* In2GaAs3 (space group P3m1), Si substituting for As (site 2 of 6), 1 in 18: PBEsol ΔE_sub 1.41 eV
* In2AlP2Sb(010) surface (space group Imm2, #44), 10.7-Å-thick slab: PBE CBM depth below vacuum 4.14 eV